{"formula": "nickel oxide Ni2O3", "sg": "R-3", "xc": "r2SCAN+U", "shear modulus [GPa]": 107, "Young's modulus [GPa]": 275}
{"formula": "TiPd3", "sg": "P63/mmc", "case": "(0001) surface", "xc": "r²SCAN", "surface energy [J/m²]": 1.62}
{"formula": "Y5RhSn4", "sg": "Cmcm", "xc": "r²SCAN", "calculated band gap [eV]": 0.00}
{"formula": "lutetium copper selenide LuCuSe2", "sg": "P2/m", "xc": "r²SCAN", "volume [Å³ per atom]": 22.3}